Calculated properties

PBEsol+D3(BJ) run on ordered Mg0.75Zn0.25O (C2/m) finished: theoretical direct gap Eg,dir = 3.696 eV
r²SCAN run on LaRhGe3 (I4mm), (100) surface, 6.6 Å film finished: surface energy γ = 1.03 J m-2
PBE run on Ca2Sn (Pnma), (001) surface, 4.8 Å film finished: theoretical energy band gap = 0.00 eV; vs lab value: bulk Ca2Sn (PbCl2 type, Pnma): band gap 0.9 eV
PBEsol run on Na3LiScNbN4 (Pm) (remark: doubtful: the cell and its end members may not have kept one structure) finished: energy of mixing ΔE_mix (reference states: Li4ScNbN4 and Na4ScNbN4, both in space group P2/m) = 30.40 meV per atom
WC run on TiVCN (P4/mmm), (110) surface, 10.4 Å film finished: work function φ = 3.79 eV
rSCAN run on Ta5NbC6 (Pmmm) (remark: doubtful) finished: density of states within about 0.4 eV of the Fermi energy = 0.311 states/eV per atom
HSE06@PBE run on AgHF2 (R-3m), (11-20) surface, 7.4 Å film finished: ionisation energy = 7.63 eV
LDA run on MoSTe (P-3m1), at a (0001) biaxial strain of -0.8%, indices referred to the ordered structure's axes finished: theoretical electronic gap between occupied and empty levels = 0.000 eV